Calculated properties

According to LAK on r2SCAN geometries, an O atom (bonded to 2 Ga and 1 Zn at 1.81 to 2.12 Å) in low-density amorphous InGaZnO₄ (5.24 g/cm³) (defect-free, quenched sample 6) (remark: such values missed their lab check; a learned potential made the glass) has a ¹⁷O QCC (C_Q) of 5.11 MHz.